Simulation summary

[DFT (r2SCAN)] La₂Th₂O₇ (R3̄m, #166), partner: Al(001): adhesion work on the Al(001) surface (r2SCAN meta-GGA) = 0.76 J m⁻², Wad/W_coh with Al(001) (r2SCAN) = 0.35, γ_int with Al(001) (r2SCAN) = 1.16 J m⁻²